Simulation summary

formula & symmetry & case & method & remark & result \\
\hline
WMo2S6 & Cm & neutral S vacancy (site 2 of 4), 36-atom cell, from the pure elements & rev-vdW-DF2 & doubtful: it includes the strain energy of another functional's geometry & defect formation enthalpy ΔH$_{f}$ 3.19 eV \\
CuInGa4O8 & F-43m & - & DFT (LDA) & - & N(E) within ~0.4 eV of E$_{F}$ 0.417 states/eV per atom; spin polarisation near the Fermi level -25.47 %; highest spin magnetic moment among all atomic sites 0.112 μB \\